Formula & Symmetry & System & Functional & Remark & Work function [eV] \\
\hline
trigonal intermetallic Pt$_{7}$Ag$_{2}$ & P$\bar{3}$1m & (0001) surface plane, film thickness 13.8 Å & HSE & - & 5.79 \\
rhombohedral hafnium vanadium carbide HfV$_{3}$C$_{4}$ & R$\bar{3}$m & (11$\bar{2}$0) surface plane, film thickness 4.5 Å & r²SCAN & - & 4.10 \\
tetragonal intermetallic ZrCoCu$_{2}$ & I4/mmm & (100) surface plane, film thickness 7.2 Å & DFT-LDA & - & 4.42 \\
Pd2Te2SeS & P3m1 & sheet, 1 layer & DFT-LDA & doubtful & 5.92 \\
beta-TiCu$_{4}$ & - & (001) surface plane, film thickness 19.2 Å & r2SCAN+rVV10 & - & 4.87 \\
tetragonal intermetallic W$_{6}$Mo & I4/mmm & (100) surface plane, film thickness 7.9 Å & HSE & doubtful: the cells may differ in a second way, such as a distortion that only some of them made, so their differences needn't come from the stated change & 4.07 \\
tetragonal lanthanum ruthenium iron phosphide LaRuFeP$_{2}$ & I$\bar{4}$m2 & (100) surface plane, film thickness 3.9 Å & r²SCAN & - & 4.36 \\
trigonal calcium yttrium telluride CaY$_{2}$Te$_{3}$ & P$\bar{3}$m1 & (11$\bar{2}$0) surface plane, film thickness 10.9 Å & r²SCAN & - & 2.78 \\
tetragonal strontium nickel phosphide SrNi$_{4}$P$_{2}$ & P4$_{2}$/mnm & (001) surface plane, film thickness 7.0 Å & GGA-PBEsol & - & 3.68 \\
MnNi3Zn2 & P-3m1 & (10-10) surface, 10.4 Å film & GGA-PBEsol & - & 4.39 \\
monoclinic intermetallic Mg$_{5}$YAg$_{6}$ & P2/m & (001) surface plane, film thickness 21.3 Å & HSE & - & 4.05 \\
orthorhombic indium nickel oxide InNiO$_{3}$ & Pnma & (001) surface plane, film thickness 10.2 Å & GGA-PBEsol & doubtful & 5.71 \\
palladium zirconium antimonide PdZrSb$_{2}$ & - & (100)-oriented slab, about 8 Å thick, orientation given in the ordered crystal's axes, with tin in place of the outermost antimony & HSE & - & 4.25 \\
orthorhombic intermetallic Mo$_{2}$RhNi & Pmmm & (110) surface plane, film thickness 11.0 Å & DFT-LDA & - & 5.25 \\
Y7Pd2S2 & Imm2 & (010) surface, 22.3 Å film & HISS & - & 3.65 \\
orthorhombic hafnium titanium aluminum nitride HfTi$_{2}$AlN & Cmcm & (110) surface plane, film thickness 6.0 Å & SG4 & - & 3.44 \\
orthorhombic intermetallic Ca$_{2}$IrPdZn & Imm2 & (100) surface plane, film thickness 8.3 Å & optB88-vdW & - & 2.75 \\
La3Ag4Sn2Ge2 & C2/m & (110) surface, 19.4 Å film & HSEsol & - & 3.63 \\
LaRhGe & I41md & (110) surface, 6.1 Å film & GGA-PBEsol & - & 2.49 \\
tetragonal cobalt thallium selenide Co$_{2}$TlSe$_{2}$ & I4/mmm & (101) surface plane, film thickness 3.6 Å & PBEsol+SOC & - & 4.49 \\
orthorhombic zirconium ruthenium palladium silicide Zr$_{2}$Ru$_{3}$PdSi$_{3}$ & Amm2 & (110) surface plane, film thickness 3.5 Å & GGA-PBEsol & - & 4.08 \\
tetragonal intermetallic Hf$_{2}$Au$_{3}$ & I4/mmm & (110) surface plane, film thickness 9.8 Å & GGA-PBEsol & - & 4.48 \\
Pt5Cu & Cmmm & (010) surface, 17.4 Å film & GGA-PBEsol & - & 5.73 \\
tetragonal TiNb$_{2}$CN$_{2}$ & I4/mmm & (110) surface plane, film thickness 8.7 Å & EV93 & - & 2.55 \\
hexagonal iron aluminum germanide FeAl$_{6}$Ge$_{2}$ & P$\bar{6}$2m & (10$\bar{1}$0) surface plane, film thickness 5.8 Å & HSE & - & 4.01 \\
hexagonal intermetallic Zr$_{3}$Pt$_{2}$AuAl$_{3}$ & P$\bar{6}$2m & (10$\bar{1}$0) surface plane, film thickness 11.8 Å & GGA-PBEsol & - & 3.78 \\
trigonal Zr$_{4}$CSb$_{2}$As & P$\bar{3}$m1 & (11$\bar{2}$0) surface plane, film thickness 9.0 Å & HSE & - & 4.06 \\
tetragonal intermetallic Rh$_{8}$Co & I4/mmm & (001) surface plane, film thickness 7.5 Å & r²SCAN & not the ground state; doubtful & 4.98 \\
trigonal intermetallic Mg$_{6}$Ir$_{2}$Ag & P$\bar{3}$m1 & (0001) surface plane, film thickness 8.5 Å & GGA-PBEsol & - & 3.29 \\
orthorhombic titanium(III) oxychloride (TiOCl) & Pmmn & two-dimensional (2D) nanosheet, 1L & rev-vdW-DF2 & - & 5.38 \\
trigonal intermetallic MgLa$_{3}$Al$_{2}$ & P$\bar{3}$m1 & (10$\bar{1}$0) surface plane, film thickness 9.3 Å & r2SCAN+D4 & - & 3.21 \\
V8Au & I4/mmm & (100) surface, 8.9 Å film & r²SCAN & doubtful & 3.61 \\